## beta-silicon nitride (P6$_3$/m, #176), B$_{\mathrm{Si}}$–Si$_{\mathrm{N}}$ pair, on N bonded to 3 Si at 1.73 Å on average, magnetization 0 μB per cell at charge 0 and 1 μB per cell at charge -1
HISS results
remark: the same atoms are lower as another defect; one charge is never the lowest (negative U)
mass-weighted structural difference ΔQ = (Σ m$_i$ ΔR_i²)^½ between charge states 0 and -1: 3.05 amu^½ Å
largest atomic displacement between the 0 and -1 charge states: 0.45 Å

## gaseous Si(OH)(OMe)2, name: hydroxodimethoxosilicon
binary-encounter-Bethe (BEB) theory on G0W0 levels//ωB97X-D3(BJ) results
remark: not checked against measurements
electron kinetic energy at the ionisation cross-section peak (E$_{peak}$): 82 eV

## Re_n (n = 6) on bare rutile-phase TiO$_2$(110), putative global minimum, unreacted with the surface
r2SCAN+rVV10 results
remark: this method missed its lab check; rests on an intact structure that is metastable against reacting with the surface; depends on the slab's thickness
island binding energy per atom with respect to well-separated adatoms (> 0 if bound): 2.56 eV
adatom detachment energy (one atom, final state an isolated adatom): 3.17 eV
energy cost of dividing into two surface-bound clusters with 4 and 2 atoms: 3.25 eV

## bimolecular gas-phase exchange Si(OCH$_3$)$_4$ + GeH$_4$ → SiH(OCH$_3$)$_3$ + GeH$_3$OCH$_3$
PBE0-D3(BJ)//ωB97X-D3(BJ) results
remark: not checked against measurements
activation enthalpy at 298 K relative to the separated reactants on the singlet surface: 145.0 kJ/mol

## gas-phase dissociative ionization e⁻ + VHEt3 → VEt3⁺ (rearranged) + H + 2 e⁻
CCSD(T)//ωB97X-D3(BJ) results
remark: not checked against measurements; some of this molecule's thresholds have a large triples correction
thermochemical threshold at 0 K: 8.40 eV

## GaN in the flat-layer P6_3/mmc-type hexagonal structure (planarity imposed), with Ca on 33.3% and Nb on 16.7% of cation sites, cell and ions relaxed to zero stress, single Ga$_{24}$Ca$_{16}$Nb$_8$N$_{48}$ SQS cell
HSE06 on r2SCAN+rVV10 geometries results
remark: not checked against measurements
relative energy (wurtzite phase = 0): 132.1 meV per formula unit

## a-HfO$_2$ with F coverage of 6.7 nm⁻², F atom (bonded to 2 Hf of the surface) of reacted XeF2 (split into Xe (with no bond to the surface) and 2 × F (on Hf)), surface coverage 0.84 nm⁻²
r2SCAN ΔSCF on r2SCAN+rVV10 geometries results
remark: its lab check passed, but had no case like this; one small patch, and a learned potential made the glass; the surface is metastable, as it has a lower form; other products may be lower
F 1s core-level binding energy (CLBE, from the surface's pre-adsorption vacuum level, aligned to one measured peak): 691.57 eV

## AlN (aluminum nitride), Pd$_{\mathrm{Al}}$, charge -2, spin 1/2, about Cs symmetry, nucleus: Al with 4 N at 1.82 to 1.91 Å, 3.11 Å from the atom with the most spin, mean of 2 alike
PBEsol on HSE06 geometries results
²⁷Al quadrupolar coupling constant: -5.22 MHz
spin density integrated over the atom's Voronoi cell: 0.009 electrons

## amorphous In-Ga oxide (In:Ga = 1:1), Ga atom (bonded to 4 O; 3.92 Å from the defect) at an O vacancy holding one H (charge -1; as H on metal; the missing O was bonded to 3 In and 1 Ga; nearest metals Ga at 1.5 Å, In at 2.4 Å, In at 2.4 Å, In at 2.5 Å and Ga at 3.6 Å)
HSE06 on r2SCAN geometries results
remark: such values missed their lab check; a learned potential made the glass; it may ionize in a larger cell; metals trap two of the electrons, and in HSE06 such forms are almost never as stable as charge +1
C_Q(⁷¹Ga): 18.8 MHz

## Al$_3$N$_4$Y (Cm, #8), vanadium at the yttrium position, alloy with ordered site occupancies
DFT (r2SCAN) results
net atomic charge of V from Bader analysis, defect charge state +2: 1.99 e
net atomic charge of V from Bader analysis, defect charge state +1: 1.84 e
net atomic charge of V from Bader analysis, defect charge state 0: 1.64 e

## rutile germania, Cu$_{\mathrm{Ge}}$, charge 0, spin 3/2, about Cs symmetry, nucleus: Cu with 6 O at 1.90 to 1.98 Å, part of the defect and with the most spin
PBEsol on HSE06 geometries results
remark: not a gapped ground state in this method
spin density integrated over the atom's Voronoi cell: 0.977 electrons

## layered hexagonal (held flat) GaN with Ca on 12.5% of the cation sites and Sn on 12.5% of the cation sites, stress-free, one quasi-random Ga36Ca6Sn6N48 cell
r2SCAN+rVV10 results
remark: not checked against measurements
relative energy (wurtzite phase = 0): 345.5 meV per formula unit

## surface reaction SiH$_2$I$_2$_ad → SiH$_2$I_ad + I_ad on Si-terminated NiSi$_2$(111) in the presence of 8.7 coadsorbed Cl per nm², 1.15 nm² surface supercell
harmonic transition-state theory on RPBE//rev-vdW-DF2 results
remark: the barrier may be too high, as the path starts above the reactants' lowest state; the surface itself rearranges; the layer rearranges into a higher form than its reference, and a lower one may exist
log10 of the reactive uptake coefficient at 300 °C, excluding site blocking by the layer: -41.8

## amorphous oxide with a metal composition of In:Ga:Zn = 3:1:1, O atom (neighbours Ga at 1.85 Å (which has 4 O), Ga at 1.88 Å (5 O), Ga at 1.99 Å (5 O)), defect-free quenched configuration #7
r2SCAN ΔSCF results
remark: not checked against measurements; a learned potential made the glass
O 1s core-level binding energy shift relative to the O average in the defect-free film: 0.26 eV

## a-SiCN:H with 21 at.% H (modeled as Si$_{46}$N$_{32}$C$_{26}$H$_{28}$), reaction Si-H + HBr → Si-Br + H2 of one molecule with one Si-H bond, attack at Si bearing 1 H and 3 C, leaving H attached to 1 Si, at one 1.49 Å bond selected for a low-energy TS
rev-vdW-DF2 on r2SCAN+rVV10 geometries results
remark: barely checked against measurements; the glass is a bond-switching model; this glass's gap and easiest reactions may be those of defects; probably about 0.2 eV too low, to judge by coupled cluster on molecules
reaction barrier measured from the free molecule and the empty glass: 0.51 eV
reaction barrier measured from the molecule's most stable state beside the bond: 0.61 eV

## bare θ-TaN(0001), ending in Ta, surface Ta atom (bonded to H and 3 N, and to O of the adsorbate; level with the adsorbate-free surface's top heavy atom) beside reacted acetic acid (split into C2H3O (on Ta), O (on Ta) and H (on Ta)), surface coverage 1.12 nm⁻²
PBEsol ΔSCF on r2SCAN+rVV10 geometries results
remark: its lab check passed, but had no case like this; the surface is metastable, as it has a lower form; other products may be lower
Ta 4f7/2 chemical shift referenced to the substrate's own Ta 4f7/2 line: -0.26 eV

## GaN (gallium nitride), Pt$_{\mathrm{i}}$, charge +3, spin 1/2, about C1 symmetry, nucleus: Ga with 4 N at 1.82 to 2.09 Å and 1 Pt at 2.40 Å, 2.4 Å from the atom with the most spin
DD-PBE0 on HSE06 geometries results
remark: this charge is never the stable one
C$_Q$(⁶⁹Ga): -60.2 MHz
spin density integrated over the atom's Voronoi cell: -0.003 electrons

## vapor-phase conversion of Ru(CO)$_3$ and N$_2$O to RuO(CO)$_3$ and N$_2$ via oxygen transfer
PBE0-D3(BJ)//ωB97X-D3(BJ) results
remark: the same calculation in ωB97M-V missed its lab check on activation energies; spin-contaminated; a far lower saddle may exist
activation enthalpy at 298 K relative to the separated reactants on the singlet surface: 16.1 kJ/mol

## amorphous Ga-Zn-O with Ga:Zn = 1:2, Zn atom (bonded to 4 O; 3.71 Å from the defect) at an O vacancy holding one H (charge -1; as H on metal; the missing O was bonded to 1 Ga and 3 Zn; nearest metals Zn at 1.7 Å, Ga at 1.9 Å, Zn at 1.9 Å, Zn at 2.0 Å and Zn at 3.5 Å)
HSE06 on r2SCAN geometries results
remark: such values missed their lab check; a learned potential made the glass; it may ionize in a larger cell; metals trap two of the electrons, and in HSE06 such forms are almost never as stable as charge +1
C_Q (e²qQ/h) of ⁶⁷Zn: 19.7 MHz

## ZnO (zinc oxide), C$_{\mathrm{O}}$, μ$_{tot}$(q = +3) = 1 μB, μ$_{tot}$(q = +2) = 0 μB, q = +3 in a metastable atomic configuration
DFT (r2SCAN) results
remark: one charge is never the lowest (negative U); from an extrapolated curve; such barriers missed their lab check, and real ones can be far lower
electron capture barrier E$_b$ (classical, CCD, initial charge state q = +3): 0.04 eV

## the intermediate in the aqueous cleavage of the Si-Si bond of SiH2F-SiH3 (a cluster model of silicon) by acid hydrolysis with H3O⁺, 3 further explicit waters, etchant at 1 mol/L, associative path; at this point: adduct
B3LYP-D4/C-PCM results
Si–Si_LG distance (LG: leaving group): 2.348 Å
interatomic distance between Si and O in the new bond: 2.425 Å
∠(new bond, bond to LG): 82 degrees

## saturated GaAs(110) with one Ga–OH bond per topmost Ga and one As–H bond per topmost As, band of the Ga-O stretch of O bonded to Ga and Mo (mixed with the skeletal bend at Mo bonded to Cl and three O; one mode per cell) at the reacting site after the step O-H* + MoO2Cl2 → O-MoO2Cl* + HCl, 1.4 nm² supercell
DFT (PBEsol) results
remark: not checked against measurements; the product may have lower forms
infrared intensity per cell for polarization perpendicular to the surface: 2.1 km/mol

## regular Si-Si bond with added 2 F near the interface of SiO2 on relaxed Si0.25Ge0.75(001), d$_{int}$ = 0.7 Å (in Si$_{0.25}$Ge$_{0.75}$, from interface #2)
hybrid DFT (HSE06) results
remark: one site in one model; not checked against measurements
passivation reaction energy E$_r$ (products minus reactants) using F$_2$ molecules as the reference, with the Fermi level halfway between the Si$_{0.25}$Ge$_{0.75}$ band edges: -7.61 eV
passivation reaction energy (negative if exothermic) from 2 HF, releasing H2 (Fermi level at mid-gap of Si0.25Ge0.75): -1.80 eV

## O-doped 2H-MoTe$_2$ (P63/mmc) with 2.08% of Te sites substituted (5.4×10²⁰ cm⁻³), layered bulk crystal, periodic neutral dopants, pristine r2SCAN+rVV10 cell, no SOC
TASK on r2SCAN+rVV10 geometries results
remark: not checked against measurements
number of mobile carriers per dopant in the bands of the host: 0.00